{"compound": "W2MoReS8", "space_group": "P3m1", "method": "DFT-LDA", "remark": "doubtful: it includes the strain energy of another functional's geometry", "enthalpy of formation [eV/atom]": -0.85}
{"compound": "Nb2WCN2", "space_group": "P3m1", "system": "-1.6% uniaxial strain along [0001]", "method": "GGA-PBE", "volume per atom [Å^3/atom]": 10.7}
{"compound": "ordered Sc0.6Ga0.2Al0.2N", "space_group": "I4mm", "system": "+1.5% (001) biaxial strain, out-of-plane dimension fixed", "method": "GGA-PBEsol", "computed direct band gap [eV]": 0.286}
{"compound": "MnFePtCo5", "space_group": "Pmmm", "system": "-1.2% uniaxial strain along [001]", "method": "SevenNet-0 (machine-learned potential)", "total energy per atom referenced to zero strain [meV per atom]": 0.811, "uniaxial normal stress (compression negative) [GPa]": -1.893}
{"compound": "γ-TiCu", "method": "GGA-PBEsol", "a-axis lattice constant [Å]": 3.077, "cell length c [Å]": 5.843, "mass per unit volume [g/cm^3]": 6.690, "mean nearest-neighbour (NN) spacing [Å]": 2.566, "shortest center-to-vertex distance in the Ti coordination polyhedron [Å]": 2.606, "longest Ti–X distance (X = first-shell neighbor) [Å]": 3.127, "observed": "a = 3.107, c = 5.919 Å (γ, B11); TiCu (amorphous): density 6.25 g/cm³"}
{"compound": "HfMo5CN5", "space_group": "P3m1", "system": "-4.5% biaxial strain in the (11-20) plane", "method": "BLYP", "DOS within ~0.4 eV of E_F [states/eV per atom]": 0.415}
{"compound": "Li2PtF6", "space_group": "P4_2/mnm", "system": "ε_biax = +2% in the (001) plane", "method": "GGA-PBEsol", "lowest zone-center optical phonon frequency (negative if imaginary) [1/cm]": 58.29, "direction-averaged optical dielectric constant": 2.657, "n_avg (long-wavelength limit, mean over directions)": 1.630, "optical anisotropy Δn (n_e − n_o)": 0.060, "observed": "unstrained Li2PtF6 (P42/mnm): refractive index 1.566 (single crystal, least principal value)"}
{"compound": "InAuO", "space_group": "P-42m", "method": "SevenNet-l3i5 (machine-learned potential)", "volume per atom [Å^3/atom]": 19.7}
{"compound": "Cs2Na4Ni2O5", "space_group": "P42/mnm", "method": "r2SCAN meta-GGA", "net spin moment [μB/atom]": 0.00}
{"compound": "wurtzite BeTe", "space_group": "P63mc", "method": "GGA-PBE", "remark": "doubtful: the cell isn't fully relaxed", "shear modulus (VRH average) [GPa]": 36.26, "polycrystalline Young's modulus (Hill) [GPa]": 98.84, "elastic tensor component C11 [GPa]": 167.9, "elastic tensor component C12 [GPa]": 101.3, "elastic tensor component C13 [GPa]": 81.62}
{"compound": "AlTaN2O", "space_group": "C2/m", "system": "+2.4% biaxial strain in the (001) plane, other dimensions held", "method": "SevenNet-l3i5 (machine-learned potential)", "total energy per atom referenced to zero strain [meV per atom]": 18.08, "⟨σ_∥⟩ (tension positive) [GPa]": 9.571}
{"compound": "ZnSiO3", "space_group": "Cm", "method": "PBE+D3", "remark": "doubtful: it includes the strain energy of another functional's geometry", "enthalpy of formation [eV/atom]": -2.01, "observed": "ZnSiO3 (phase not stated): formation enthalpy -1262 kJ/mol"}
{"compound": "In6N2As3Sb", "space_group": "P3m1", "system": "[11-20] axis strained uniaxially by -1%", "method": "PET-OMat-S (machine-learned potential)", "total energy per atom referenced to zero strain [meV per atom]": 0.413, "uniaxial normal stress (compression negative) [GPa]": -0.489}
{"compound": "MnCd3", "space_group": "P4/mmm", "method": "GGA-PBE", "DOS within ~0.4 eV of E_F [states/eV per atom]": 0.481, "maximum local spin moment [μB]": 4.227}
{"compound": "ordered Ta0.75Nb0.25N", "space_group": "C2/m", "method": "GGA-PBEsol", "volume per atom [Å^3/atom]": 10.5}
{"compound": "ordered W0.75Mo0.25Se2", "space_group": "Pmm2", "method": "GFN1-xTB (tight binding)", "volume per atom [Å^3/atom]": 19.0}